First-principles data

Calculations on the reaction Hf(NH2)I4* → Hf(HI)(NH)I3* on Hf/N-terminated HfN(100) with RPBE//rev-vdW-DF2 (remark: the program warned about an electronic state) yield a reaction barrier measured from the adsorbed reactant of 1.53 eV.
With r²SCAN+rVV10, we obtain for a surface O atom (bonded to H and 2 Hf; 0.1 Å above the adsorbate-free surface's top heavy atom) beside reacted HCOOH (split into CHO2 (on Hf) and H (on O)) on clean m-HfO2(-111) (coverage 0.76 per nm²) (remark: other products may be lower) a d_O-H of 0.97 angstrom, a smallest bonded O–Hf distance of 2.15 angstrom and a largest bonded O–Hf distance of 2.20 angstrom.
Calculations on the gas-phase dissociative ionization e⁻ + SiH3(NsBu2) → SiH3⁺ + NsBu2 + 2 e⁻ with r²SCAN-D4//ωB97X-D3(BJ) (remark: not checked against measurements) yield a thermochemical threshold at 0 K of 11.66 eV.
Calculations on an adatom of O on free-standing monolayer WS2 (2H) under 2% biaxial compression with dielectric-dependent range-separated hybrid r²SCAN (remark: such values missed their lab check) yield a transition level ε(-/0) measured from the VBM of 2.94 eV, a transition level ε(-/0) measured down from the CBM of 0.18 eV and a defect level ε(0/-1) with respect to the vacuum level of -3.42 eV.
Calculations on the gas-phase dissociation MoCp(CO)3 → Mo(CO)3 + Cp with r²SCAN-D4//ωB97X-D3(BJ) (remark: not checked against measurements) yield a bond dissociation energy at 0 K of 3.69 eV.
Calculations on an O atom (bonded to 2 In and 2 Zn; 2.87 Å from the defect) at interstitial H (charge -1; as H on metal; nearest metals Zn at 1.6 Å, Zn at 1.8 Å, Zn at 2.3 Å, Zn at 3.1 Å and In at 3.3 Å) in a-In-Zn-O (cation ratio In:Zn = 1:2) with r²SCAN (remark: not checked against measurements; a learned potential made the glass; usually not the lowest form at this charge; includes a lasting rearrangement of the glass; without the cell's charged background, about 0.2 eV higher per unit of positive charge; with the core hole its sign may differ) yield an initial-state contribution to the O 1s binding energy shift from the average over O atoms in the defect-free film of -0.07 eV and an initial-state oxygen 1s core-electron binding energy minus that of the same atom without the defect of 0.22 eV.
With r²SCAN, we obtain for an O atom (bonded to 3 In; 3.10 Å from the defect) at interstitial H (charge -1; as H on metal; nearest metals Zn at 1.6 Å, In at 1.8 Å, In at 3.2 Å, In at 3.4 Å and Ga at 3.5 Å) in a-InGaZnO (In:Ga:Zn = 2:1:1) (remark: not checked against measurements; a learned potential made the glass; usually not the lowest form at this charge; includes a lasting rearrangement of the glass; without the cell's charged background, about 0.2 eV higher per unit of positive charge; with the core hole its sign may differ) an initial-state contribution to the O 1s binding energy shift from the average over O atoms in the defect-free film of -0.06 eV and an initial-state oxygen 1s core-electron binding energy minus that of the same atom without the defect of 0.27 eV.
With r²SCAN + T-matrix and Boltzmann transport, we obtain for Cl on As's site in zinc-blende GaAs [F-43m] (charge +2, no free-carrier scattering, 1e20 defects/cm³) (remark: this method missed its lab check on dopants that give free carriers; the defect's scattering is probably a little low; rough, as a distortion around the defect is nearly unstable) a relative decrease in lattice thermal conductivity κ_L at 300 K of 54 % and a 1/κ_defective − 1/κ_pristine at 300 K of 28 m K/kW.
Calculations on In4 cluster on Cu(100) (lowest form found, unreacted with the surface) with RPBE (remark: the same calculation in r2SCAN+rVV10 missed its lab check) yield a binding energy per atom relative to isolated adatoms (positive = bound) of -0.01 eV, an energy required to detach a single atom from the cluster onto the bare surface as an isolated adatom of -0.01 eV, a per-atom atomisation energy of the adsorbed cluster into gas-phase atoms, leaving the clean slab of 2.28 eV and a fragmentation energy, N → 2 + 2 atoms, both fragments adsorbed of -0.03 eV.
With HSE06 band edges on the r²SCAN+rVV10 line-up, we obtain for a short-circuited TiN(111)/Al0.67Sc0.33N(0001)/TiN(111) capacitor with a wurtzite film and Ti-terminated electrodes (8 cation planes thick, ordered alloy with zigzag chains of the rarer cation, rock-salt TiN strained to fit the film, abrupt single-domain model, with 2/3 N added for each outermost cation at its top interface, polarized away from the top interface) (remark: this method missed its lab check; the electrode is strained by up to 5.6%; an electrode reconstructed) a Schottky barrier for electrons Φ_Bn (P away from the contact) of 2.20 eV, an n-type SBH (polarization into the interface) of 2.04 eV, a φ_Bp at the interface where P points from the electrode into the film of 2.06 eV and a hole barrier Φ_h at the interface with positive bound polarization charge of 2.22 eV.
Calculations on the asymmetric 40.5° grain boundary (5 -14 3)/(-5 -13 6) (Σ23) in L12 Al3Sc with RPBE (remark: not checked against measurements) yield a grain boundary energy of 0.98 J m-2.
With ωB97X-D3(BJ), we obtain for the gas-phase silylation B(CH3)3 + Si2H6 → CH3B(CH3)SiH3 + SiH3CH3 an entropy change of the reaction at 298 K and 1 bar of 5.9 J/(mol K) and a ΔZPVE from reactants to products of 0.4 kJ mol⁻¹.
Calculations on a free-standing (110) film of 5 cation layers cut from rock salt (Fm-3m) ZnO (bare) with r²SCAN+rVV10 (remark: not checked against measurements) yield an energy of the crystal that it was cut from relative to the bulk wurtzite (P63mc) phase of 148.0 meV per cation.
With transition-state theory on rev-vdW-DF2//r²SCAN+rVV10, we obtain for the reaction [C2H6N]* + Ru(EtCp)2 → EtCp* + [C2H6N]Ru(EtCp) (Ru(EtCp)2 = bis(ethylcyclopentadienyl)ruthenium) at a full inhibitor layer of bis(dimethylamino)dimethylsilane (bound by SiMe2(NMe2)2 → SiC4H12N* + C2H6N*; 1.1 per nm²) on clean (100) surface of TiN (1.78 nm² cell, gas at 10 Pa) (remark: not checked against measurements; from a constrained structure, not a true saddle; with estimated vibrations) a log10 k_fwd (k_fwd in s⁻¹, adsorbed reactant) at 250 °C of -25.7.
Calculations on a T-phase (P42/nmc) ZrO2 (100) film with 8 layers of metal ions and vacuum on both sides (indexed on a 3.6 × 3.6 × 5.2 Å cell, with 3 × (O added as a peroxide) on each face per 37 Å² cell) with r²SCAN on r²SCAN+rVV10 geometries (remark: not checked against measurements; it may have no barrier to the lower form; rough, as the bare film leaves this phase; only metastable) yield an adsorption energy per O atom as peroxide, relative to the bare film and O2 (negative if favorable) of 0.713 eV.
Calculations on a phosphorus substitutional on silicon in low quartz (silica) (charge 0, spin 1/2, about C2 symmetry, nucleus: P with 4 O at 1.59 to 1.67 Å, part of the defect and with the most spin) with HSE06 (remark: this charge is never the stable one) yield a Voronoi spin population of the atom of 0.531 electrons, a local s-channel spin population (PAW-sphere projection) of 0.140 electrons, a spin-up minus spin-down p occupation in the atom's PAW sphere of 0.175 electrons and a d-projected spin magnetization within the atom's PAW sphere of 0.045 electrons.
With rev-vdW-DF2, we obtain for CH3C(O)CHC(CH2)O* → CH2C(O)CHC(CH2)O* + H* on Mo(111) (remark: this method missed its lab check) a reaction barrier measured from the adsorbed reactant of 0.24 eV.
With r²SCAN+rVV10, we obtain for antipolar orthorhombic (Pbca) Hf0.5Zr0.5O2 with Al on 3.12% of the cation sites and Ta on 3.12% of the cation sites (stress-free, one quasi-random Hf15Zr15AlTaO64 cell) an ECN of Al of 5.6, an average bond length of Al of 1.983 angstrom, an ECN of Hf of 6.8, an average bond length of Hf of 2.134 angstrom, an ECN of Zr of 6.8 and an average bond length of Zr of 2.145 angstrom.
Calculations on a surface Ir atom (bonded to 9 Ir, and to F of the adsorbate; 1.2 Å below the adsorbate-free surface's top heavy atom) beside adsorbed atomic F on Ir(111) with a quarter monolayer of O adsorbed at fcc hollows in a (2×2) pattern (coverage 0.98 per nm²) with r²SCAN on r²SCAN+rVV10 geometries yield a Bader effective charge of iridium in the ground state of 0.32 e and a Q_Bader of Ir (final state, incl. core-hole charge) of 0.13 e.
With r²SCAN with half a core hole, we obtain for an O atom (neighbours In at 2.14 Å (which has 5 O), In at 2.16 Å (5 O), In at 2.18 Å (6 O), In at 2.24 Å (5 O)) in In2O3 in the amorphous state (defect-free, quenched sample 1, 1 eV broadening, energy scale calibrated to ZnO's measured peak) (remark: such values missed their lab check; a learned potential made the glass) an oxygen K-edge XAS onset (0.25 Mb cross-section threshold) of 531.63 eV, a centroid energy of the O K-edge absorption spectrum between 528 and 548 eV of 538.32 eV, an O K-edge XANES peak energy (peak 1 of 4) of 533.7 eV, an O K-edge absorption peak energy (2nd of 4 peaks) of 536.6 eV, an energy of the 3rd of 4 peaks in the O K-edge XAS spectrum of 543.2 eV and an O K-edge XAS peak position (4th of 4 peaks) of 546.1 eV.
Calculations on atomic Cu adsorbed on Al-terminated θ-CuAl2(001) precovered with 8.2 Cl per nm² (1.46 nm² cell) with optB88-vdW//rev-vdW-DF2 (remark: the same calculation in rev-vdW-DF2 missed its lab check on clean surfaces; the surface itself rearranges; an adsorbed atom has sunk below the surface) yield a formation energy relative to Cu(s) of -0.56 eV and a change in adsorption energy relative to the clean surface (positive = weaker binding) of -0.92 eV.
With scalar-relativistic r²SCAN, we obtain for the isolated neutral K–Zn diatomic system (lowest electronic state found, spin-unrestricted) a ⟨S²⟩ value at R = 0.2 Å of 8.76, a ⟨S²⟩ value at R = 0.25 Å of 0.75, a ⟨S²⟩ value at R = 0.3 Å of 0.75, a ⟨S²⟩ value at R = 0.35 Å of 0.75, a ⟨S²⟩ value at R = 0.4 Å of 0.77 and a ⟨S²⟩ value at R = 0.45 Å of 0.76.
Calculations on an O atom (bonded to 2 Si at 1.62 to 1.63 Å with an angle of 137°; 5.7 Å into the amorphous SiO2 from the interface) in a stack of SiO2 on relaxed Si0.5Ge0.5(001) with HSE06 (remark: one small model of the interface; the alloy is an ordered stand-in) yield a ground-state IAO charge of O of -0.92 e.
With transition-state theory on r²SCAN+rVV10, we obtain for (cyclopentadienyl)tris(dimethylamido)hafnium adsorbed on a full inhibitor layer of 1,2,4-triazole (bound by triazole → C2H3N3*; 3.8 per nm²), less one molecule per cell, on bare Ru(0001) slab (1.57 nm² cell) (remark: not checked against measurements; with estimated vibrations) a k_B T² d ln k_des/dT for molecular desorption at 250 °C of 1.23 eV, a log10(A_des / s⁻¹) for molecular desorption at 250 °C of 19.1, a lg(k_des/s⁻¹), molecular desorption, T = 150 °C of 4.5, a lg(k_des/s⁻¹), molecular desorption, T = 250 °C of 7.3 and a lg(k_des/s⁻¹), molecular desorption, T = 350 °C of 9.2.